DFT results

Compound; Symmetry; Case; Functional; Remark; Substitution energy [eV]
Sc₂TiSnN; P4/mmm; As dopant on a N site (AsN), 1/6 substitution; HSE06; -; 3.25
LaRu₂Ga₂; I4/mmm; Pt dopant on a Ru site (PtRu), 1/10 substitution; r2SCAN; -; -1.92
ordered Ga₀.₇₅Al₀.₂₅As₀.₅Sb₀.₅; Pm; Pb dopant on a Ga site (PbGa) (site 3 of 3), 1/12 substitution; AM05; doubtful: it includes the strain energy of another functional's geometry; 1.44
Cs₄Cu₂SbBi; Amm2; Zn dopant on a Cu site (ZnCu), 1/8 substitution; r2SCAN; -; 0.22
MgAl₂Se₄; -; Cd dopant on an Al site (CdAl) in a sheet, 1/8 substitution; mBEEF; doubtful: it includes the strain energy of another functional's geometry; 1.82
Mg2ZnWO6; R3; Ga substituting for Mg (site 2 of 2), 1 in 8; HSE06; doubtful: it includes the strain energy of another functional's geometry; 3.57
RuIr3; P63/mmc; Mn substituting for Ru, 1 in 6; SevenNet-l3i5 (machine-learned potential); -; -0.49
HfTi3Nb2N6; P4/mmm; Zr substituting for Hf, 1 in 4; MACE-MPA-0 (machine-learned potential); -; 0.30
In₄N₂AsSb; Pmm2; Te dopant on an As site (TeAs), 1/4 substitution; r2SCAN; -; 0.21
Re₃As₇; Im3̄m; Sn dopant on an As site (SnAs) (next to 1 As and 3 Re), 1/28 substitution; OFR2; doubtful: it includes the strain energy of another functional's geometry; -0.20
CaCdPH; P6₃mc; Lu dopant on a Ca site (LuCa), 1/8 substitution; PBEsol; doubtful; 0.77
Zn₇S₆Te; P1; P dopant on a S site (PS) (site 5 of 6), 1/12 substitution; r2SCAN; doubtful; 2.17